- SrIr (space group R-3m, No. 166): r2SCAN+rVV10 cell volume per atom 33 Å3/atom
- Ca2P2S6 (space group P21/c), S vacancy, site 4e at 0.27 0.69 0.95, in the growth that favours it most: r2SCAN with HSE06 band edges (remark: further charges may be stable) formation energy at the VBM for charge state +2 -0.50 eV, formation energy at the VBM for charge state +1 -0.01 eV, formation energy at the VBM for charge state 0 0.82 eV
- Ag2SeO4(1 1 1) slab (space group Fddd, No. 70), Ag termination above O, from the bulk band edges: r²SCAN ionization potential (IP) 6.0 eV
- Mg5NiO6(1 3 1) slab (space group C2/m, No. 12), Mg5NiO6 termination above Mg5NiO6, from the bulk band edges: r2SCAN+U conduction band minimum below the vacuum level 0.8 eV
- Mg3BN3 (space group P4/mmm, No. 123), V_Mg, Wyckoff position 2h (0.5, 0.5, 0.26), at the chemical potential limit most favourable to the defect: r2SCAN with HSE06 band edges (remark: further charges may be stable) formation energy at the VBM for charge state -1 2.73 eV, formation energy at the VBM for charge state -2 3.69 eV
- D022 VAl3(0 0 1) slab (space group I4/mmm, No. 139), VAl termination above 2 Al: r²SCAN electron work function 4.5 eV
- NbNiP (space group Pnma), dilute Sn solute: r²SCAN (remark: it replaces P; with a chemical potential of -1.51 eV for the replaced atom) impurity solution energy relative to its pure element 1.32 eV
- 4H-SiC (space group P63mc, No. 186), Ge_Si-P_Si complex: r²SCAN E_rel (lowest found at r = 4.36 Å, q = +1, zero at the nearest pair) 0.02 eV
- cubic In2O3, Ga_In-V_In complex: HSE06 (remark: the host may rearrange around Ga_In–v_In(+1)) (+/0) defect level above the top of the valence band 0.83 eV, (+/0) defect level below the bottom of the conduction band 1.78 eV
- C8H8CoN4O2S2(0 0 1) slab (space group P21/c, No. 14), HO termination above H: r2SCAN+rVV10 local magnetic moment of the topmost Co atoms 2.40 Bohr magnetons
- La2MgPtO6 (space group P21/c), (010) surface, ending in 2 O over La, from the bulk band edges: r²SCAN ionization potential (IP) 5.4 eV
- In2AlAs3(1 0 0) slab (space group I-4m2, No. 119), In2AlAs3 termination above In2AlAs3: r2SCAN+rVV10 surface energy σ 0.8 J/m2